Computed values

With r2SCAN meta-GGA, we obtain for Sc3ZrRu2 (P4/mmm) a Sc–Ru nearest-neighbor distance of 2.71 Å and a d_NN(Zr–Zr) of 3.22 Å.

Calculations on Hf2Ni2Pd (P4/mbm) with r2SCAN meta-GGA yield a d_NN(Ni–Ni) of 2.46 Å, a Hf–Ni nearest-neighbor distance of 2.55 Å and a Ni–Pd nearest-neighbor distance of 2.74 Å.